Computed values

cubic TiN in Fm$\bar{3}$m, H$_\text{i}$ diffusion | r2SCAN (remark: not checked against measurements) | migration barrier for 3D diffusion without ZPE correction 0.43 eV | E$_m$ (3D diffusion, with ZPE) 0.37 eV
gas-phase oxidative addition CoCp(CO) + SiH2Cl2 → CoH(SiHCl2)Cp(CO) | ωB97X-D3(BJ) | 298 K reaction entropy at 1 bar -195.0 J/(mol K) | ZPE contribution to the enthalpy of reaction 9.4 kJ/mol
cubic Au in Fm$\bar{3}$m | RPBE on rescaled r2SCAN geometries (remark: not checked against measurements) | area-normalized bulk ballistic conductance G$_{bal}$/A along [011] at 300 K 0.873 ×10¹⁵ S/m²
the gas-phase ion-pair formation e⁻ + TaMeCl4 → TaCl4⁺ + CH3⁻ + e⁻ | ωB97M-V//ωB97X-D3(BJ) (remark: not checked against measurements) | E$_{th}$ (thermochemical, 0 K) 9.49 eV
adsorbate-free W (110) facet, C atom (in C4H10AlO; bonded to H, O and 2 C) of reacted AlMe2(OiPr) (split into C4H10AlO (on W) and CH3 (on W)), 0.88 nm⁻² coverage | PBEsol ΔSCF on r2SCAN+rVV10 geometries (remark: its lab check passed, but had no case like this; other products may be lower) | carbon 1s electron binding energy below the Fermi level after calibration against a single experimental peak 286.59 eV
product complex of the gas-phase ligand exchange TiI4 + Al(N(CH3)2)3 → Ti(N(CH3)2)I3 + Al(N(CH3)2)2I, calculated as a singlet | ωB97X-D3(BJ) | Al-I bond distance (bond that forms during the reaction) 2.50 angstrom | Mayer bond order (MBO) of the Al–I bond created during the reaction 1.14
rock-salt ZrN, C substituting for N | r2SCAN (remark: not checked against measurements) | isotropic elastic dipole (positive for lattice expansion) 3.4 eV
wurtzite AlN, C interstitial, total magnetization (μB): 2 for q = 0, 1 for q = -1, metastable minimum for q = 0 | DD-r2SCAN (remark: the spin is unsure; such values missed their lab check) | vertical transition energy for radiative electron capture, initial charge state 0 1.23 eV | E$_{opt}$ (vertical), electron photoionization to the conduction band from charge -1 3.60 eV | E$_{em}$ for hole capture at q = -1 (vertical, if radiative) 3.05 eV | vertical optical ionization energy, hole to the valence band, initial charge state 0 5.42 eV
aqueous conversion of C6H9NO6 (singlet, protonated at amine N and carboxyl O ×2) to C6H9NO6 (singlet, closed by a hydrogen bond from an acidic OH to another of its oxygens, protonated at carboxyl O ×3), ligand, in any protonation state: nitrilotriacetate | PBE0-D3(BJ)/SMD//B3LYP-D4 with no outer waters (remark: not checked against measurements) | ΔG° at 25 °C -2.8 kJ/mol
the aqueous cleavage of the Ga-O bond of [Ga(OH)3-OSi(OH)3]⁻ (a cluster model of a silicate of Ga) by HF2⁻, 3 further explicit waters, etchant at 1 mol/L, a path on which the metal first binds the new group | LC-ωPBE-D3(BJ)/SMD//B3LYP-D4 (remark: this method missed its lab check; continuum solvation is poor at so high a charge; includes the metal's uptake of water; the metal may hold too few waters; forms with a further bridge, which can be much lower, were left out) | Gibbs free energy of the reactant complex relative to the separated reactants at 25 °C 2.6 kJ/mol | ΔG‡(TS1) vs. separated reactants (Ga–F formation + H transfer, 25 °C) 22.4 kJ/mol | Gibbs free energy at 25 °C of intermediate Int1 (after the metal binds a new ligand other than water, before bond cleavage) referenced to the infinitely separated reactants -1.0 kJ/mol | ΔG of TS2 vs. separated reactants (Ga–F formation, 25 °C) 11.7 kJ/mol | G(INT2) − G(separated reactants) at 25 °C (bond intact, new non-aqua ligand on the metal) 4.0 kJ/mol | G$_{rel}$ of the 3rd TS (Ga-O bond-breaking step, T = 25 °C, zero at isolated reactants) 43.8 kJ/mol
S-doped Σ11 (332)[1$\bar{1}$0] symmetric tilt grain boundary in bcc Mo, Γ = 1/0.93 atoms/nm² | PBEsol (remark: only its sign in r2SCAN was checked against measurements) | Rice-Wang change in cleavage work per impurity atom (negative when embrittling), impurity left in place on cleavage -1.96 eV
the gas-phase dissociative ionization e⁻ + TaH2Cl2 → TaH2Cl⁺ + Cl + 2 e⁻ | B2GP-PLYP-D3(BJ)//ωB97X-D3(BJ) (remark: not checked against measurements) | E$_{th}$ (thermochemical, 0 K) 12.78 eV